Simulation summary

We ran r²SCAN+rVV10 on Ag<sub>2</sub>HgS<sub>3</sub>SeSn (No. 8) and found that its bulk modulus is 51 GPa. We ran r2SCAN meta-GGA on Mg<sub>3</sub>MoPd<sub>12</sub> (No. 123) and found that its bulk modulus is 157 GPa. When Ni<sub>2</sub>RhSi<sub>4</sub> (No. 166) is calculated with r2SCAN meta-GGA, the bulk modulus is 178 GPa. We ran r2SCAN meta-GGA on B<sub>5</sub>Eu<sub>2</sub>Os<sub>3</sub> (No. 5) and found that its bulk modulus is 164 GPa.